First-principles data

When a $\mathrm{Al_{Hf}}$ (q = 0) center in Hf$_{2}$IrAl$_{8}$ (P4/mmm, no. 123) (supercell size: 33 atoms) is calculated with DFT (PBEsol), the density of electronic states g(E) within roughly 0.4 eV on either side of the Fermi level is 0.369 states/eV per atom.
When a $\mathrm{V_{Cu}}$ (q = 0) center (next to 10 Cu and 2 Sn) in Cu$_{7}$Sn (Fm$\bar{3}$m, no. 225) (supercell size: 32 atoms) is calculated with DFT (PBEsol), the density of electronic states g(E) within roughly 0.4 eV on either side of the Fermi level is 0.308 states/eV per atom.
When Nb$_{4}$MoNi (P4/mmm, no. 123) is calculated with r2SCAN+rVV10, the density of electronic states g(E) within roughly 0.4 eV on either side of the Fermi level is 0.953 states/eV per atom.
We ran HSE06 hybrid DFT on a $\mathrm{Zn_{Al}}$ center (next to 12 Ti) in Ti$_{8}$Al$_{3}$ (C2/m, no. 12) (1 out of 9) and found that its density of electronic states g(E) within roughly 0.4 eV on either side of the Fermi level is 0.643 states/eV per atom.